* Sr4Al6O12Se in I-43m: r2SCAN shifted to the HSE06 gap refractive index at long wavelengths 1.66, electronic permittivity 2.76, refractive index at 589 nm 1.69, Abbe number 30, onset of direct absorption at 1 per μm 4.15 eV, calculated onset above band gap 0.03 eV
* triclinic C12H19BiCl2N2 in P-1, triclinic: r2SCAN shifted to the HSE06 gap + spin-orbit coupling refractive index at long wavelengths 1.78, electronic permittivity 3.17, refractive index at 589 nm 1.83, birefringence at long wavelengths 0.108, birefringence at 589 nm 0.122, Abbe number 22